DFT results

FeRh3 (space group I4/mmm) was studied in r²SCAN, where its net magnetic moment μ equals 0.0 μB per atom. Mg₃NaN (space group P6₃/mmc) was studied in r2SCAN+rVV10, where its E_f equals -0.2 eV per atom. CdK₃AsSe (space group Pmc2₁) was studied in r²SCAN, where its atomic volume equals 31 Å^3/atom. Al₄GaW (space group P6₃22) was studied in r²SCAN, where its bulk resistivity at room temperature equals 11 micro-ohm cm.